{"formula": "hexagonal Laves phase LaOs₂", "xc": "r²SCAN", "spectral reflectance R(λ) at 450 nm [%]": 57, "spectral reflectance R(λ) at 550 nm [%]": 62, "spectral reflectance R(λ) at 633 nm [%]": 64, "spectral reflectance R(λ) at 650 nm [%]": 64}
{"formula": "Y₃S₄", "sg": "Cmmm", "xc": "r²SCAN", "dip position in the reflection spectrum [nm]": 700, "reflectivity at the bottom of the spectral dip [%]": 4}
{"formula": "SrCl₂F₈", "sg": "I422", "xc": "r²SCAN", "average net Bader charge per Sr atom [e]": 1.77, "average net Bader charge per Cl atom [e]": 1.25, "average net Bader charge per F atom [e]": -0.53}
{"formula": "Hf3ZrPd2", "sg": "P4mm", "xc": "r²SCAN", "EFG V_zz (Zr) [×10²¹ V/m²]": 2.35, "η_Q(Zr)": 0.00, "modulus of the zirconium nuclear quadrupole coupling e²Qq/h [MHz]": 9.99, "highest zero-field quadrupole resonance frequency of the Zr nuclei [MHz]": 3.00}
{"formula": "Ca₆ZnIn", "sg": "I4/mmm", "xc": "r²SCAN", "L*": 86, "redness (a*)": 0.00, "CIELAB b*": 22, "chroma in the CIE L*a*b* colour space": 22}
{"formula": "Ra₂SrUO₆", "sg": "P2₁/c", "xc": "r²SCAN", "hole effective mass at 7° from the c* axis [m0]": 2.7, "hole effective mass at 7° from the a axis [m0]": 4.6, "b-axis hole mass m_h,b [m0]": 4.7}
{"formula": "La₆Pb₂C", "sg": "Fm3̄m", "xc": "r²SCAN", "La–C nearest-neighbor distance [Å]": 2.53, "La–Pb nearest-neighbor distance [Å]": 3.65}
{"formula": "C₉H₁₄CdKN₃O₁₀", "sg": "P1̄", "xc": "r²SCAN+rVV10", "hole effective mass at 9° from the normal to the ac plane [m0]": 14}
{"formula": "langasite-type Sr₃Fe₃TaSi₂O₁₄", "xc": "r²SCAN+U", "compression modulus [GPa]": 98}
{"formula": "Ag₄SeF₃", "sg": "I4/mmm", "xc": "r²SCAN", "compression modulus [GPa]": 80}
{"formula": "Y2MnRh4As3", "sg": "P-4m2", "xc": "r²SCAN", "net magnetization [Bohr magnetons per atom]": 0.00}
{"formula": "Pd6In2P", "sg": "P-62m", "xc": "r²SCAN", "ΔE_f [eV atom⁻¹]": -0.55}